rev-vdW-DF2 gives the reaction Ti(N(CH3)2)2(C2H5)Cl* → Ti(N(CH3)2)2Cl* + C2H5* on Al-terminated Al3Ti(110) (remark: this method missed its lab check) a reaction barrier measured from the adsorbed reactant of 0.68 eV. r²SCAN with semicore states gives an In atom (bonded to 5 O at 2.05 to 2.27 Å) in amorphous In-Ga-Zn oxide (In:Ga:Zn = 3:1:1) (defect-free, quenched sample 1) (remark: such values missed their lab check, which had only other elements; a learned potential made the glass) a C_Q (e²qQ/h) of ¹¹⁵In of 368 MHz. PBE0-D3(BJ) on r²SCAN+rVV10 geometries gives the reaction Hf-O + H2O → Hf-OH + H-O of one molecule with one Hf-O bond in amorphous phase of HfO2 (at one 2.2 Å bond picked as typical, with the attacked Hf bonded to 6 O, and the leaving O to 4 Hf at angles of 99°, 102° and 105° to the bond) (remark: barely checked against measurements; a learned potential made the glass; other bonds change too; probably about 0.2 eV too low, to judge by coupled cluster on molecules; the search is unsure in glasses with a metal; the attacked bond doesn't fully break; a higher saddle may lie on the way) a transition-state energy relative to the gas-phase molecule and pristine glass of 1.92 eV. PBE0-D3(BJ)//ωB97X-D3(BJ) gives the electron-induced heterolytic cleavage ZrHF3 → ZrHF2⁺ + F⁻ in the gas phase (remark: not checked against measurements) a thermodynamic energy threshold E_thr at 0 K of 11.19 eV.